Within r2SCAN+rVV10, a top Ga atom (originally bonded to 5 F) carrying 1 Me2amd (the surface has 1 F fewer; Me2amd = N,N'-dimethylacetamidinate) on amorphous form of GaF3 (1.39 nm² cell) (remark: one site of one small amorphous model) is found to have a Bader charge of the Ga atom of 2.03 e, a total Bader charge of the ligands of -0.40 e, an outward displacement of the Ga atom of 0.19 Å, a length of the Ga atom's shortest bond to the surface of 1.88 Å and a number of the Ga atom's remaining bonds to the surface of 4.